compound	space group	theory	result
Sc2RhAg	P4/mmm	DFT (r2SCAN)	average Sc Bader charge 1.56 e; average Rh Bader charge -1.83 e; average Ag Bader charge -1.29 e
Sc2CBi	P63/mmc	DFT (r2SCAN)	σ_abs/V for a small spherical nanoparticle in water at λ = 400–700 nm 17 μm²/μm³; σ_abs/V for a small spherical nanoparticle in water at λ = 700–1350 nm 4.7 μm²/μm³